First-principles data

Crystal & Symmetry & Theory & Formation energy [eV/atom] \\
\hline
monoclinic PdPrSi & P2_1/c & r2SCAN meta-GGA & -0.97 \\
tetragonal Zn2Ru2Ge & P4/mbm & r2SCAN meta-GGA & -0.11 \\
C6H9N7O3 & P-1 & r2SCAN+rVV10 & -0.21 \\
tetragonal In2Ti & P4/mmm & r2SCAN meta-GGA & -0.19 \\
monoclinic NaIBr & C2/m & r2SCAN+rVV10 & -1.13 \\
hexagonal MnY6As2 & P-62m & r2SCAN+rVV10 & -0.78 \\
tetragonal Ga4Mn2Sc & I4/mmm & r2SCAN meta-GGA & -0.38 \\
trigonal VSnLiCl6 & P-31c & r2SCAN+U & -1.47 \\
C6H16Cl2GeN8 & C2/c & r2SCAN+rVV10 & -0.11 \\
tetragonal Ru5TiSc2Si2 & P4/mbm & r2SCAN meta-GGA & -0.76 \\
monoclinic ScCe2K3Se6 & C2/m & r2SCAN+rVV10 & -1.96 \\
tetragonal In4PtSc5 & P4/mmm & r2SCAN meta-GGA & -0.70 \\
cubic Pt4SrSi12 & Im-3 & r2SCAN meta-GGA & -0.39 \\
NaNiAl3Cl12 & P21/c & r2SCAN+U+rVV10 & -1.67 \\
tetragonal GaIn8 & I4/mmm & r2SCAN meta-GGA & 0.03 \\
tetragonal AuRh3Y4 & P4/mmm & r2SCAN meta-GGA & -0.88 \\
orthorhombic Ru5V6Ta & Immm & r2SCAN meta-GGA & -0.30 \\
triclinic C11H14N4O2 & P1 & r2SCAN+rVV10 & -0.14 \\
orthorhombic CoNbB3 & Cmcm & r2SCAN meta-GGA & -0.56 \\
orthorhombic Zn6AuTi5 & Immm & r2SCAN meta-GGA & -0.24 \\
Gd6IrCl10 & P-1 & r2SCAN+rVV10 & -2.25 \\
PrCrO4Cl & C2/m & r2SCAN meta-GGA & -2.52 \\
tetragonal Sn2Mg2Y & P4/mmm & r2SCAN meta-GGA & -0.36 \\
monoclinic SnMg3Na2As4 & Cm & r2SCAN+rVV10 & -0.63 \\